Simulation summary

Crystal & Symmetry & Case & Method & Remark & Result \\
\hline
AuAlSe2 & Pmn21 & sheet, 2 layers & HSE06@PBE & - & computed energy band gap 1.21 eV \\
rhombohedral thallium(I) oxide & R$\bar{3}$m & isolated sheet, 1L nanosheet & LDA (VWN) & - & computed min. direct gap 0.901 eV \\
monoclinic In$_{6}$P$_{4}$SbAs & Pm & - & GFN1-xTB (tight binding) & - & ω$_{max}$(Γ) of the simulation cell 336.8 1/cm \\
ScGaAl2P4 & P4/mmm & (110) surface, 7.7 Å film & r2SCAN meta-GGA & - & surface formation energy 0.62 J/m^2 \\
cubic LiGaGe & F$\bar{4}$3m & - & DFT (PBEsol) & - & computed energy band gap 0.00 eV \\
monoclinic IrNi$_{3}$GeSi$_{3}$ & Pm & - & DFT (PBEsol) & - & incompressibility 188 GPa \\
Li4H3ZnN3 & Imm2 & - & DFT (PBE) & - & E$_{form}$ -0.45 eV atom⁻¹ \\
InAlGa2O6 & Cm, monoclinic & neutral O vacancy (VO) (site 2 of 6), 30-atom cell, from the pure elements & DFT-LDA & doubtful: it includes the strain energy of another functional's geometry & formation enthalpy 3.43 eV \\
rhombohedral LiFe$_{6}$Ge$_{4}$ (0001) surface & R$\bar{3}$m & 12.8 Å thin film & MACE-MPA-0 (machine-learned potential) & - & surface formation energy 1.42 J/m^2 \\
CoCu2Al3 & P4/mmm & neutral Co-on-Al antisite (next to 6 Al and 8 Cu), 24-atom cell & DFT-LDA & - & mean density of states in a window of roughly ±0.4 eV centred on E$_{F}$ 0.431 states/eV per atom; spin polarisation in the vicinity of the Fermi level -2.81 %; total spin magnetic moment of the cell 1.66 μB; largest atomic spin magnetic moment 0.427 μB \\
rhombohedral MgSnSSe (11$\bar{2}$0) surface & R3m & 3.9 Å thin film & DFT (PBE) & - & IP 5.17 eV \\
monoclinic TaNb$_{2}$C$_{3}$ & P2/m & - & DFT (PBE) & - & mean density of states in a window of roughly ±0.4 eV centred on E$_{F}$ 0.347 states/eV per atom \\
MnAu2Al & Fm-3m & (110) surface, 9.0 Å film & DFT-LDA & - & magnetic moment per atom 1.03 μ_B/atom \\
Bi$_{3}$Sb$_{3}$Se$_{3}$TeS$_{5}$ & - & isolated sheet & DFT (PBEsol) & doubtful & EA 4.87 eV \\
tetragonal AgIr & P4/mmm & - & DFT-LDA & doubtful & magnetic moment per atom 0.00 μ_B/atom \\
tetragonal Zr$_{2}$As$_{3}$Se & P4mm & Cl$_{\mathrm{Se}}$, 1 in every 4 substituted & r2SCAN meta-GGA & - & mean density of states in a window of roughly ±0.4 eV centred on E$_{F}$ 0.247 states/eV per atom \\
Li4SiGeO6 & Cm & - & DFT (PBEsol) & - & E$_{form}$ -2.32 eV atom⁻¹ \\
trigonal CrMn$_{3}$Te$_{4}$ & P$\bar{3}$m1 & - & DFT (PBEsol) & not the ground state; doubtful & magnetic moment per atom 1.79 μ_B/atom \\
InAlO3 & R3c & Zn substituting for Al, 1 in 8 & PBE+D3 & - & total spin magnetic moment of the cell 1 μB; largest atomic spin magnetic moment 0.104 μB \\
orthorhombic iron(III) niobate & F222 & Sn$_{\mathrm{Fe}}$, 1 in every 8 substituted & DFT (PBE) & - & unit cell dimension a 5.483 Å; unit-cell parameter b 5.485 Å; cell length c 10.18 Å; average nearest-neighbor distance at the 6-coordinate dopant site 2.102 Å; change in average atomic volume 1.641 % \\
BaCd2CTe & P3m1 & (11-20) surface, 8.8 Å film & DFT (PBEsol) & - & computed min. direct gap 0.651 eV \\
dicopper antimonide & - & (001) slab, thickness ≈ 12 Å & DFT (PBE) & - & mean density of states in a window of roughly ±0.2 eV centred on E$_{F}$ 0.403 states/eV per atom \\
orthorhombic tungsten ditelluride & Pmn2$_{1}$ & - & DFT (PBE) & - & mean density of states in a window of roughly ±0.4 eV centred on E$_{F}$ 0.290 states/eV per atom \\
monoclinic ordered Ga$_{0.25}$Al$_{0.75}$N & Cm & - & DFT (PBE) & doubtful: it includes the strain energy of another functional's geometry & E$_{form}$ -1.20 eV atom⁻¹ \\